- hexagonal Ta4AlC3(0001)/orthorhombic SrSnO3(001): r2SCAN+rVV10 (remark: this method failed a lab check: work of separation) separation work 3.64 J/m^2
- Pnma MoO3(100) on Pm-3m Mg3NF3(100): r2SCAN+rVV10 separation work 0.59 J/m^2, minimum interfacial distance 2.14 Å, interface dipole potential 1.90 eV
- tetragonal MnF2(100)/tetragonal AlInP2(112) [zincblende (110)]: r2SCAN+rVV10 separation work 0.67 J/m^2, minimum interfacial distance 1.77 Å, interface dipole potential 0.18 eV
- cubic LaRh2(111)/hexagonal Nd(0001): r2SCAN+rVV10 separation work 2.79 J/m^2, minimum interfacial distance 2.56 Å, work function difference (LaRh2 minus Nd) -0.37 eV
- RuAl(110) on Ta3N5(011) (pseudobrookite structure): r2SCAN+rVV10 (remark: this method failed its lab check) ideal work of separation (W_sep) 1.99 J/m^2, work of adhesion Wad (at most 2γ_metal) 1.99 J/m^2, angle of contact 105 °
- tetragonal V3S(100)/cubic InAs(110): r2SCAN+rVV10 (remark: this method failed a lab check: work of separation) separation work 1.85 J/m^2
- tetragonal ZnIn2Te4(100)/tetragonal MgSiAs2(101): r2SCAN+rVV10 separation work 0.73 J/m^2, minimum interfacial distance 2.38 Å, interface dipole potential 0.51 eV
- hexagonal SrAgP(0001)/cubic CaF2(111): r2SCAN+rVV10 separation work 0.34 J/m^2, minimum interfacial distance 2.47 Å, interface dipole potential 0.31 eV
- tetragonal BaTiO3(210)/rhombohedral TlBiTe2(0001): r2SCAN+rVV10 separation work 0.60 J/m^2, minimum interfacial distance 2.40 Å
- orthorhombic Bi2TeO6(010)/tetragonal Ga2AsP(001) [zincblende (100)]: r2SCAN+rVV10 separation work 1.92 J/m^2, minimum interfacial distance 1.57 Å, interface dipole potential 2.02 eV
- cubic AlSb(110)/orthorhombic Cu2MgSiS4(010): r2SCAN+rVV10 separation work 0.61 J/m^2, minimum interfacial distance 2.49 Å, interface dipole potential 0.17 eV
- monoclinic ZrSe3(001)/rhombohedral TlSbTe2(10-14): r2SCAN+rVV10 separation work 0.34 J/m^2, minimum interfacial distance 3.30 Å, interface dipole potential 0.66 eV